First-principles data

When VMo2Cr6 (space group C2/m) is calculated with r2SCAN, the orbital-resolved DOS at E<sub>F</sub> for V 3d (eV⁻¹ per V atom) is 0.50, the orbital-resolved DOS at E<sub>F</sub> for Mo 4d (eV⁻¹ per Mo atom) is 0.27 and the orbital-resolved DOS at E<sub>F</sub> for Cr 3d (eV⁻¹ per Cr atom) is 0.21.
When BiFePtO<sub>6</sub> (space group P-31c) is calculated with r²SCAN+U, the orbital-resolved DOS at E<sub>F</sub> for Bi 6s (eV⁻¹ per Bi atom) is 0.010, the orbital-resolved DOS at E<sub>F</sub> for Bi 6p (eV⁻¹ per Bi atom) is 0.003, the orbital-resolved DOS at E<sub>F</sub> for Fe 3d (eV⁻¹ per Fe atom) is 0.025, the orbital-resolved DOS at E<sub>F</sub> for Pt 5d (eV⁻¹ per Pt atom) is 0.17 and the orbital-resolved DOS at E<sub>F</sub> for O 2p (eV⁻¹ per O atom) is 0.071.
We ran r2SCAN on La<sub>7</sub>In<sub>3</sub>N<sub>2</sub> (space group Cmmm) and found that its orbital-resolved DOS at E<sub>F</sub> for La 5d (eV⁻¹ per La atom) is 0.85, its orbital-resolved DOS at E<sub>F</sub> for La 4f (eV⁻¹ per La atom) is 0.091, its orbital-resolved DOS at E<sub>F</sub> for In 5s (eV⁻¹ per In atom) is 0.028, its orbital-resolved DOS at E<sub>F</sub> for In 5p (eV⁻¹ per In atom) is 0.41 and its orbital-resolved DOS at E<sub>F</sub> for N 2p (eV⁻¹ per N atom) is 0.063.
When La6Ge2AsS3 (space group C2/m) is calculated with r²SCAN+rVV10, the orbital-resolved DOS at E<sub>F</sub> for La 5d (eV⁻¹ per La atom) is 0.30, the orbital-resolved DOS at E<sub>F</sub> for La 4f (eV⁻¹ per La atom) is 0.044, the orbital-resolved DOS at E<sub>F</sub> for Ge 4s (eV⁻¹ per Ge atom) is 0.00, the orbital-resolved DOS at E<sub>F</sub> for Ge 4p (eV⁻¹ per Ge atom) is 0.14, the orbital-resolved DOS at E<sub>F</sub> for As 4s (eV⁻¹ per As atom) is 0.00 and the orbital-resolved DOS at E<sub>F</sub> for As 4p (eV⁻¹ per As atom) is 0.052.
We ran r2SCAN on Y<sub>8</sub>PtP<sub>3</sub>Se<sub>4</sub> (space group R-3m) and found that its orbital-resolved DOS at E<sub>F</sub> for Y 4d (eV⁻¹ per Y atom) is 0.93, its orbital-resolved DOS at E<sub>F</sub> for Pt 5d (eV⁻¹ per Pt atom) is 0.13, its orbital-resolved DOS at E<sub>F</sub> for P 3p (eV⁻¹ per P atom) is 0.10 and its orbital-resolved DOS at E<sub>F</sub> for Se 4p (eV⁻¹ per Se atom) is 0.091.
When MnAmS<sub>3</sub> (space group Pnma) is calculated with r2SCAN, the orbital-resolved DOS at E<sub>F</sub> for Mn 3d (eV⁻¹ per Mn atom) is 0.26, the orbital-resolved DOS at E<sub>F</sub> for Am 6d (eV⁻¹ per Am atom) is 0.11, the orbital-resolved DOS at E<sub>F</sub> for Am 5f (eV⁻¹ per Am atom) is 1.32 and the orbital-resolved DOS at E<sub>F</sub> for S 3p (eV⁻¹ per S atom) is 0.25.
When Ti2Ni9Pd (space group P4/mmm) is calculated with r2SCAN, the orbital-resolved DOS at E<sub>F</sub> for Ti 3d (eV⁻¹ per Ti atom) is 0.35, the orbital-resolved DOS at E<sub>F</sub> for Ni 3d (eV⁻¹ per Ni atom) is 0.86 and the orbital-resolved DOS at E<sub>F</sub> for Pd 4d (eV⁻¹ per Pd atom) is 0.77.
When SrPd<sub>3</sub>As<sub>2</sub> (space group C2/m) is calculated with r2SCAN, the orbital-resolved DOS at E<sub>F</sub> for Sr 4d (eV⁻¹ per Sr atom) is 0.31, the orbital-resolved DOS at E<sub>F</sub> for Pd 4d (eV⁻¹ per Pd atom) is 0.40, the orbital-resolved DOS at E<sub>F</sub> for As 4s (eV⁻¹ per As atom) is 0.035 and the orbital-resolved DOS at E<sub>F</sub> for As 4p (eV⁻¹ per As atom) is 0.52.